Computed values

Zr4C2O (space group C2/m) | r2SCAN | per-atom electron population of the occupied Zr(4d) states: 2.8 | band center ε_4d − EF of occupied Zr states: -2.87 eV | per-atom electron population of the occupied C(2p) states: 3.2 | band center ε_2p − EF of occupied C states: -3.40 eV | per-atom electron population of the occupied O(2p) states: 4.9 | band center ε_2p − EF of occupied O states: -6.53 eV